Computed values

According to ωB97M-V/SMD//B3LYP-D4, the transition state in the aqueous cleavage of the Si-Si bond of Si(SiH3)2(OH)-SiH3 (a cluster model of silicon) by HF (no further explicit waters, etchant at 1 mol/L, direct path with no adduct; at this point: Si-F forms, Si-Si breaks and H transfer) has a Si-Si Wiberg bond order (bond to the leaving group) of 0.40, an intrinsic atomic orbital charge on the central Si of 0.72 e, an intrinsic atomic orbital charge on the leaving Si of 0.54 e and a Si-F Wiberg bond order (forming bond) of 0.12.

At the PBE0-D3(BJ) level, the gas-phase reaction InCl2(NHtBu) → InCl2(NH2) + Me2C=CH2 shows a magnitude of the transition state's imaginary frequency of 1898 cm-1, a C-H distance in the transition state (breaking bond) of 1.566 Å, a N-C distance in the transition state (breaking bond) of 1.558 Å and a N-H distance in the transition state (forming bond) of 1.195 Å.